Simulation summary

Calculations on Cd$_5$Sn (space group R32, rhombohedral) (-1% (0001) biaxial strain) with LAK yield a density of states within about 0.2 eV of the Fermi level of 0.373 states/eV per atom.
Calculations on LaN (space group Fm-3m) (on the lattice of LaO) with r2SCAN+D3(BJ) yield a density of states within about 0.2 eV of the Fermi level of 0.132 states/eV per atom.